1. La6Al2C (Fm-3m, no. 225): r²SCAN zz component of the La electric-field-gradient tensor in its principal axis system -0.66 ×10²¹ V/m², La-site field-gradient asymmetry parameter 0.07, absolute value of the nuclear quadrupole coupling constant of lanthanum 3.30 MHz, highest NQR transition frequency for La 0.706 MHz, zz component of the C electric-field-gradient tensor in its principal axis system -0.02 ×10²¹ V/m²
2. Y5Pt2Au (I4/mcm): r²SCAN zz component of the Pt electric-field-gradient tensor in its principal axis system -11.9 ×10²¹ V/m², Pt-site field-gradient asymmetry parameter 0.62, zz component of the Au electric-field-gradient tensor in its principal axis system 6.77 ×10²¹ V/m², Au-site field-gradient asymmetry parameter 0.00, absolute value of the nuclear quadrupole coupling constant of gold 89.5 MHz, highest NQR transition frequency for Au 44.8 MHz
3. Ba2AuIn2 (C2/m, no. 12): r²SCAN zz component of the Au electric-field-gradient tensor in its principal axis system 19.6 ×10²¹ V/m², Au-site field-gradient asymmetry parameter 0.93, absolute value of the nuclear quadrupole coupling constant of gold 260 MHz, highest NQR transition frequency for Au 147 MHz
4. Ti3MoIr2 (Cmmm, no. 65): r²SCAN zz component of the Ir electric-field-gradient tensor in its principal axis system 18.4 ×10²¹ V/m², Ir-site field-gradient asymmetry parameter 0.03
5. Y3RhAu (P-1, no. 2): r²SCAN zz component of the Au electric-field-gradient tensor in its principal axis system -6.59 ×10²¹ V/m², Au-site field-gradient asymmetry parameter 0.69, absolute value of the nuclear quadrupole coupling constant of gold 87.1 MHz, highest NQR transition frequency for Au 46.9 MHz
6. CsAuP (Cmce): r2SCAN+rVV10 zz component of the Au electric-field-gradient tensor in its principal axis system -71.1 ×10²¹ V/m², Au-site field-gradient asymmetry parameter 0.26
7. Mg2IrBi (P4/mmm, no. 123): r²SCAN zz component of the Ir electric-field-gradient tensor in its principal axis system 20.3 ×10²¹ V/m², Ir-site field-gradient asymmetry parameter 0.00
8. LuPt2Si2 (I4/mmm, no. 139): r²SCAN zz component of the Si electric-field-gradient tensor in its principal axis system -0.51 ×10²¹ V/m²
9. LaPtIn4 (Cmcm, no. 63): r²SCAN zz component of the Pt electric-field-gradient tensor in its principal axis system 5.63 ×10²¹ V/m², Pt-site field-gradient asymmetry parameter 0.14
10. Hf2Pt2Au (P4/mbm, no. 127): r²SCAN zz component of the Au electric-field-gradient tensor in its principal axis system 27.3 ×10²¹ V/m², Au-site field-gradient asymmetry parameter 0.00, absolute value of the nuclear quadrupole coupling constant of gold 361 MHz, highest NQR transition frequency for Au 180 MHz
11. Ba3O2Cl (C2/m, no. 12): r2SCAN+rVV10 zz component of the Cl electric-field-gradient tensor in its principal axis system 0.82 ×10²¹ V/m², Cl-site field-gradient asymmetry parameter 0.51, absolute value of the nuclear quadrupole coupling constant of chlorine 1.62 MHz, highest NQR transition frequency for Cl 0.843 MHz
12. IrTe2Br (R3m): r2SCAN+rVV10 zz component of the Ir electric-field-gradient tensor in its principal axis system 18.3 ×10²¹ V/m², Ir-site field-gradient asymmetry parameter 0.00, absolute value of the nuclear quadrupole coupling constant of iridium 362 MHz, highest NQR transition frequency for Ir 181 MHz
13. Y3Zr3IrTe2 (P-62m, no. 189): r²SCAN zz component of the Ir electric-field-gradient tensor in its principal axis system 24.9 ×10²¹ V/m², Ir-site field-gradient asymmetry parameter 0.00, absolute value of the nuclear quadrupole coupling constant of iridium 492 MHz, highest NQR transition frequency for Ir 246 MHz
14. AuScTe2 (P-421m, no. 113): r2SCAN+rVV10 zz component of the Au electric-field-gradient tensor in its principal axis system 6.72 ×10²¹ V/m², Au-site field-gradient asymmetry parameter 0.00, absolute value of the nuclear quadrupole coupling constant of gold 88.9 MHz, highest NQR transition frequency for Au 44.5 MHz
15. LaScAu2 (P4/mmm, no. 123): r²SCAN zz component of the Au electric-field-gradient tensor in its principal axis system -18.8 ×10²¹ V/m², Au-site field-gradient asymmetry parameter 0.00, absolute value of the nuclear quadrupole coupling constant of gold 249 MHz, highest NQR transition frequency for Au 124 MHz
16. CaPt4Au (F-43m, no. 216): r²SCAN zz component of the Pt electric-field-gradient tensor in its principal axis system -16.6 ×10²¹ V/m², Pt-site field-gradient asymmetry parameter 0.00, zz component of the Au electric-field-gradient tensor in its principal axis system 0.00 ×10²¹ V/m²